Computed values

1. AlTi₂C MAX phase: HSEsol ΔEf -0.85 eV per atom
2. Na₂SO₃ (P-3, #147): HSE06 hybrid DFT ΔEf -1.72 eV per atom; vs experiment: formation enthalpy = -1100.8 kJ/mol, or -1.9015 eV/atom (298 K)
3. wurtzite-stannite CdCu₂SiS₄: r2SCANh ΔEf -0.69 eV per atom
4. zircon VLuO₄: SCAN ΔEf -3.26 eV per atom
5. T′-Nd2CuO4 (I4/mmm): HSE06+D3 ΔEf -2.74 eV per atom
6. Heusler MnRu₂Ge: B3LYP ΔEf -0.34 eV per atom
7. calcite-type NiCO₃: PBE+D3 (remark: D3 may have made this false) ΔEf -1.14 eV per atom; vs experiment: formation enthalpy = -694.5 kJ/mol (298.15 K)
8. TaGa₃Sr₃Si₂O₁₄ (P321, #150): revPBE ΔEf -2.52 eV per atom